## Sn₃PbSi₂ (space group Imm2, #44), +3.6% biaxial strain in (100), no Poisson relaxation
HSE06 results
electronic density of states near the Fermi level (within about 0.2 eV): 0.076 states/eV per atom
strain energy: 27.52 meV/atom
half-trace of the in-plane stress tensor (compression negative): 3.635 GPa

## Y₂Si₃Al₃ (space group Pmmm, #47)
optB88-vdW results
electronic density of states near the Fermi level (within about 0.2 eV): 0.413 states/eV per atom

## Hf₆TeSe₃ (space group Amm2, #38), +1.5% (001) biaxial strain
HSE06+D3(BJ) results
electronic density of states near the Fermi level (within about 0.2 eV): 0.289 states/eV per atom
strain energy: 8.183 meV/atom
half-trace of the in-plane stress tensor (compression negative): 4.114 GPa

## La₂Rh₂Ag (space group P2/m, #10)
BEEF-vdW results
electronic density of states near the Fermi level (within about 0.2 eV): 0.574 states/eV per atom